W on Ga's site with added H near the interface of amorphous SiO2 on β-Ga2O3(-201), interface 1, 2.6 Å deep in β-Ga$_{2}$O$_{3}$ by TASK (remark: one site in one model; includes a wider rearrangement of the stack; its depth differs with its charge; not checked against measurements) → thermodynamic transition level ε(+2/+1) relative to the β-Ga$_{2}$O$_{3}$ VBM 2.47 eV, thermodynamic transition level ε(+1/0) relative to the β-Ga$_{2}$O$_{3}$ VBM 3.35 eV
W on Ga's site with added H near the interface of amorphous Al2O3 on β-Ga2O3(-201), 0.3 Å into the β-Ga2O3 from interface 1 by HISS (remark: one site in one model; the passivant doesn't stay bonded at the defect; not checked against measurements) → thermodynamic transition level ε(+4/+3) relative to the β-Ga$_{2}$O$_{3}$ VBM 3.19 eV, thermodynamic transition level ε(+3/+1) relative to the β-Ga$_{2}$O$_{3}$ VBM 4.11 eV